{"compound": "goethite (HFeO2)", "space_group": "Pnma", "system": "neutral iron-site vacancy, 32-site supercell", "method": "DFT (PBE)", "average outward breathing displacement of the defect's nearest neighbours [Å]": 0.155, "maximum change in position of a host atom [Å]": 0.398}
{"compound": "ordered PbS0.8Se0.2", "space_group": "C2/m", "system": "neutral selenium-on-sulfur antisite defect (site 2 of 2), 30-site supercell", "method": "DFT (PBEsol)", "average outward breathing displacement of the defect's nearest neighbours [Å]": 0.058, "maximum change in position of a host atom [Å]": 0.059}